gaseous CF3OCHF2, name: difluoromethyl trifluoromethyl ether by G0W0@ωB97X-D3(BJ)//ωB97X-D3(BJ) -> binding energy of occupied level 7, counted from the highest, with levels of like energy grouped 18.4 eV
W (space group No. 223), Re impurity by optB86b-vdW on r2SCAN geometries (remark: the same calculation in r2SCAN missed its lab check on differences between solutes) -> activation energy for vacancy-mediated diffusion at equilibrium, referenced to the most stable site 6.50 eV
1T-HfS2 (space group P-3m1), Ba on Hf's site by DFT-HSE06 (remark: a lower state may be missing) -> q_min (lowest stable charge state) -2 e
ScN (space group No. 225), in tension along [110], other stresses relaxed by DFT-r2SCAN (remark: past the first instability in r2SCAN) -> relative change in volume ΔV/V0 under 7.5% tensile strain 5.0 %, relative change in volume ΔV/V0 under 10% tensile strain 6.7 %, relative change in volume ΔV/V0 under 12.5% tensile strain 8.6 %, relative change in volume ΔV/V0 under 15% tensile strain 10.5 %, relative change in volume ΔV/V0 under 17.5% tensile strain 12.5 %, relative change in volume ΔV/V0 under 20% tensile strain 14.7 %
Cu2O (space group Pn-3m), interstitial Pt, in the growth that favours it most, with chemical potentials relative to the elements of -0.71 eV for Pt by r2SCAN with HSE06 band edges (remark: a lower state may be missing; not checked against measurements) -> defect formation energy ΔHD,q (q = 0, EF = EV) 3.16 eV, energy of defect formation with the Fermi level at the gap centre 3.16 eV
S in a subsurface interstitial site below the Si-terminated (011) face of RhSi in the MnP structure, axes b < a < c, 1.3 S atoms/nm², most stable site up to 2.15 Å deep by r2SCAN+rVV10 on rescaled rev-vdW-DF2 geometries (remark: the same calculation in rev-vdW-DF2 missed its lab check on pure metals; metastable, as a structure with a displaced host atom lies over 1 eV lower) -> absorption energy (S referenced to gas-phase H2S − H2, negative = exothermic) 2.96 eV, energy referenced to sulfur adsorbed on the surface 4.00 eV
2-atom Fe cluster on a single sheet of h-BN, unreacted with the surface by r2SCAN+rVV10 (remark: this method missed its lab check) -> energy of the non-flat (heaped or upright) geometry referenced to the flat-lying geometry -0.07 eV
reaction Al(CH3)3* → Al(CH3)2* + CH3* on Al-terminated γ-TiAl(110) precovered with 17.5 F per nm², 1.37 nm² cell by harmonic transition-state theory on RPBE//rev-vdW-DF2 (remark: the surface itself rearranges; an adsorbed state may be short-lived; the layer has a lower arrangement that the search missed; the barrier may be too high, as the path starts above the reactants' lowest state; the search may have missed a lower arrangement of the layer; may include a further rebuilding of the surface) -> log10 k_fwd (s⁻¹) at 200 °C 1.6, log10 k_fwd (s⁻¹) at 300 °C 3.4, log10 k_fwd (s⁻¹) at 400 °C 4.7